Computed values

When Zn at the Mo(110)/TiN(111) coincidence interface with Ti-terminated TiN (substituting on the most compressed Mo site, one solute atom per 0.98 nm², matched at 14:13 surface cells, rotated by 0.8°, TiN strained by 0.2% and -2.7%) is calculated with DFT-r2SCAN (remark: not checked against measurements; an idealized interface, with no sites tried inside the TiN), the solute segregation energy, referenced to a substitutional site in bulk Mo (negative values favour segregation) is 0.22 eV.
We ran r2SCAN with half a core hole on an O atom (neighbours In at 2.22 Å (which has 5 O), In at 2.24 Å (5 O), Ga at 2.24 Å (5 O), In at 2.30 Å (5 O); 2.42 Å from the defect) at an O vacancy (charge +2; the missing O was bonded to 2 In and 1 Ga; nearest metals In at 1.9 Å, In at 2.3 Å, Ga at 2.6 Å, Ga at 3.1 Å and In at 3.2 Å) in a-InGaO (In:Ga = 1:1) (1 eV broadening, energy scale calibrated to ZnO's measured peak) (remark: not checked against measurements; a learned potential made the glass) and found that its absolute height of the 1st of 2 peaks in the oxygen K-edge absorption spectrum is 1.36 Mb and its σ_abs at O K-edge peak 2 of 2 is 1.11 Mb.
When the rock-salt phase of AlN containing 6.25 at.% Ca (cation basis) with a compensating N-site vacancy fraction of 2.08% (stress-free, one quasi-random Al45Ca3N47 cell) is calculated with HSE06 on r2SCAN+rVV10 geometries (remark: not checked against measurements), the E_VBM − E_VBM(wurtzite), aligned at the anions is 0.39 eV and the lowest unoccupied level relative to that of the wurtzite phase, aligned at the anions is 0.02 eV.
We ran r2SCAN+rVV10//rev-vdW-DF2 on Al(CH3)2ClI on Al-terminated ZrAl3(110) with the ZrAl₃-type (D0₂₃) structure (remark: the same calculation in rev-vdW-DF2 missed its lab check) and found that its formation energy w.r.t. Al(s) + CH4(g) + HCl(g) + HI(g) + H2(g) is -2.79 eV.
When O on C's site next to a vacancy of C in C [Fd-3m] (net spin 0 μB at charge +2 and 1 μB at charge +1) is calculated with DD-r2SCAN + one-dimensional multiphonon theory with HSE06 coupling (remark: may be a broken-symmetry spin state; such values missed their lab check badly, and real capture can be far faster), the σ_p (direct multiphonon, 300 K, q = +1) is 4.2e-19 cm².
We ran DLPNO-CCSD(T)/CBS//B3LYP-D4 plus ωB97M-V/SMD solvation on the aqueous-phase reaction between HF and GeH(GeH3)(SiH3)2 forming GeF(GeH3)(SiH3)2 and H2 (undissociated molecules at 1 mol/L in pure water, no explicit solvent) (remark: checked against only a few measurements; the continuum hydrates HF too weakly) and found that its Gibbs free energy change for the reaction at 25 °C is -9.3 kJ mol⁻¹.
We ran DFT-r2SCAN on Co replacing Ni at the Σ9 (221) symmetric tilt boundary about [1-10] in CsCl-type NiAl (one solute atom per 0.74 nm²) (remark: not checked against measurements) and found that its solute segregation energy to the energetically preferred site from a substitutional site in bulk NiAl (negative if bound) is 0.18 eV.
We ran DFT-r2SCAN on a Zn atom (bonded to 4 O; 3.25 Å from the defect) at an O vacancy holding two H (charge 0; as two H on metals; the missing O was bonded to 1 In and 3 Zn; nearest metals In at 2.0 Å, Zn at 2.1 Å, Zn at 2.1 Å, Zn at 2.3 Å and In at 3.3 Å) in a-InZnO (In:Zn = 1:3) (remark: such values missed their lab check; a learned potential made the glass) and found that its ⁶⁷Zn quadrupolar coupling constant C_Q is -12.7 MHz and its η_Q is 0.85.
When the reaction Ti(CH3)2Cp2* → Ti(CH2)(CH3)Cp2* + H* on N/Ti-terminated TiN(100) is calculated with RPBE//rev-vdW-DF2, the E_TS relative to the gas-phase reactant is 1.83 eV.
When an O atom (in C2H7O3Si; bonded to C and Si; accepting an H bond from O) of the adsorbed product of the step O-Si(OMe)3* + H2O → O-Si(OH)(OMe)2* + MeOH (earlier: Si(OMe)4 binds at O-H and loses OMe as MeOH) on amorphous SiO2 with 4.1 OH per nm² (coverage 0.69 per nm²) is calculated with r2SCAN ΔSCF on r2SCAN+rVV10 geometries (remark: its lab check passed, but had no case like this; one small patch, and a learned potential made the glass; the surface is metastable, as it has a lower form; the product may have lower forms), the O 1s BE (vs. E_vac of the adsorbate-free surface, one-point calibration to experiment) is 538.35 eV, the O 1s CLS relative to the substrate component is 0.15 eV, the initial-state contribution to the substrate-referenced oxygen 1s binding-energy shift is -0.06 eV and the ΔBE_final(O 1s) vs. substrate peak is 0.21 eV.
When the CHC(CF3)(O)O/Ir(100) adsorption system is calculated with rev-vdW-DF2 (remark: this method missed its lab check), the formation energy (gas-phase reference states: CH4, H2O, HF, H2) is 4.98 eV.
When a Si dangling bond (backed by three C) with added OH near the interface of Al2O3 on 4H-SiC(0001) (0.9 Å into the 4H-SiC from interface 1, the Si face, (0001), of 4H-SiC against Al2O3) is calculated with HISS (remark: one site in one model; the site was built around H, so may be tight; a lower structure may be missing; the passivant also bonds to other atoms; its depth differs with its charge; not checked against measurements), the passivation reaction energy (negative if exothermic) exchanging atoms with O2 molecules and H2 molecules (Fermi level at mid-gap of 4H-SiC) is -4.73 eV and the ΔE_pass for H2O → 1/2 H2 passivation (exothermic < 0), E_F at midgap of 4H-SiC is -1.97 eV.
We ran r2SCAN+rVV10 with HSE06 band edges on In_Al in GaAlSb2 [P-4m2, No. 115] (an ordered alloy, in the growth that favours it most, with chemical potentials relative to the elements of 0 eV for In and -0.07 eV for Al) (remark: not checked against measurements) and found that its defect formation energy of the 0 charge state for E_F at the valence band edge is 0.09 eV and its midgap formation energy is 0.09 eV.
When the reaction C2H5* → C2H5(g) (desorption of a radical) at a surface In atom on otherwise uncovered (110) surface of InP (a neighbouring P bears nothing, 1.47 nm² cell) is calculated with r2SCAN+rVV10 (remark: not checked against measurements), the calculated desorption energy is 0.80 eV.
When a shorted capacitor of wurtzite Ga0.67Sc0.33N (0001) between Ni-ended NiAl(001) electrodes (8 cation planes thick, ordered alloy with zigzag chains of the rarer cation, CsCl-type NiAl strained to fit the film, abrupt single-domain model, planes counted from the interface that the polarization points away from) is calculated with r2SCAN+rVV10 (remark: not checked against measurements), the layer-resolved out-of-plane cation–anion polar shift (cation layer 1) is 0.56 angstrom, the layer-resolved out-of-plane cation–anion polar shift (cation layer 2) is 0.57 angstrom, the layer-resolved out-of-plane cation–anion polar shift (cation layer 3) is 0.57 angstrom, the layer-resolved out-of-plane cation–anion polar shift (cation layer 4) is 0.57 angstrom, the layer-resolved out-of-plane cation–anion polar shift (cation layer 5) is 0.57 angstrom and the layer-resolved out-of-plane cation–anion polar shift (cation layer 6) is 0.57 angstrom.
When interstitial H (charge -1; 0.4 Å into the amorphous SiO2 from the interface; nearest its centre are H at 0.0 Å, Si at 1.6 Å and Zr at 2.1 Å) in a stack of orthorhombic Hf0.5Zr0.5O2(100) on amorphous SiO2 is calculated with PBEsol on HSE06 geometries (remark: atoms' shifts narrowly missed their lab check; one small model of the interface; the alloy is an ordered stand-in), the defect-induced Si 2p core-level binding energy shift (initial-state approximation, single atom at 3.6 Å from the defect centre, higher-valued of 2 groups there) is -0.27 eV.